Calculated properties

monoclinic HfO2, hafnium-site tantalum paired with hafnium-site yttrium, charge -1, spin 1/2, about C1 symmetry, nucleus: O with 3 Hf at 2.11 to 2.28 Å and 1 Ta at 2.21 Å, 2.21 Å from the atom with the most spin | r2SCAN on HSE06 geometries | net spin within the atom's Voronoi cell: 0.040 electrons
diamond cubic Si (No. 227), substitutional bismuth impurity paired with a substitutional selenium impurity, charge 0, spin 1/2, about C3v symmetry, nucleus: Si with 4 Si at 2.36 to 2.37 Å, 5.81 Å from the atom with the most spin, mean of 6 alike | DD-PBE0 on HSE06 geometries (remark: probably depends on the cell's size) | net spin within the atom's Voronoi cell: 0.007 electrons